At the RPBE level, Cu at the symmetric tilt GB in hcp Ru with boundary plane (20-21) and tilt axis [1-210] (1.39 solute atoms per nm²) (remark: the same calculation in r2SCAN missed its lab check) shows a min. E_seg, E(most stable segregation site) − E(most stable site in bulk Ru) of -0.56 eV.